Hg3Ga2S2Br4 in No. 58 by r2SCAN+rVV10 -> density 6.03 g/cm³, energy above competing phases 10 meV/atom, cohesive energy 2.51 eV/atom